First-principles data

## p(2×1)-O/W(110) with O at 0.5 ML in 3-fold hollow sites, recoil ejection of W from the surface, outward normal recoil of W (10 W-W, 2 W-O surface bonds, depth 1.14 Å below the top atom), cell area 1.13 nm², 0 K
r2SCAN molecular dynamics results
remark: not checked against measurements; the free atom's calculated spin isn't the real one's
estimated outward kinetic energy of the ejected W atom after a recoil of 14.23 eV: 0.29 eV
estimated outward kinetic energy of the ejected W atom after a recoil of 15.04 eV: 1.02 eV
estimated outward kinetic energy of the ejected W atom after a recoil of 16.23 eV: 2.07 eV